First-principles data

amorphous SiO2 with 4.1 OH per nm², Si atom (in ClSi; bonded to Cl, and to 3 O of the surface) of the adsorbed product of the step O-H* + (O)2SiCl2* → (O)3SiCl* + HCl (earlier: SiCl4 binds at O-H and loses Cl as HCl, then the grafted group loses Cl as HCl to another O-H), coverage 0.69 per nm²
functional: r2SCAN ΔSCF on r2SCAN+rVV10 geometries
remark: not checked against measurements; one small patch, and a learned potential made the glass; the surface is metastable, as it has a lower form; the product may have lower forms
Si 2p3/2 chemical shift referenced to the silicon atom bonded to 4 Cl in the free SiCl4 molecule: -1.01 eV
Si 2p3/2 XPS shift due to initial-state effects, relative to Si with 4 bonded Cl neighbors in SiCl4 vapor: -0.77 eV
Si 2p3/2 core-level shift minus its initial-state part, relative to Si bonded to 4 Cl in gas-phase SiCl4: -0.24 eV

O(2×2)/Ru(0001) surface with hcp-site O at 1/4 ML coverage, Si atom (bonded to 3 C and Cl) of intact adsorbed SiMe3Cl, adsorbed at a surface density of 0.99 × 10¹⁴ per cm²
functional: RPBE ΔSCF on r2SCAN+rVV10 geometries
remark: not checked against measurements; at best metastable, as a reacted form is lower
BE(Si 2p3/2) + Φ(adsorbate-free surface) − BE(Si 2p3/2, Si bonded to 3 C and Cl in SiMe3Cl gas): -0.62 eV

hydroxylated α-Al2O3(0001), with 15.3 bridging OH per nm², Si atom (in ClHSi; bonded to H and Cl, and to 2 O of the surface) of the adsorbed product of the step O-H* + O-SiHCl2* → (O)2SiHCl* + HCl (earlier: SiHCl3 binds at O-H and loses Cl as HCl), coverage 0.73 per nm²
functional: PBEsol ΔSCF on r2SCAN+rVV10 geometries
remark: not checked against measurements; the product may have lower forms
ΔBE(Si 2p3/2) vs. Si bonded to H and 3 Cl in SiHCl3(g): -3.48 eV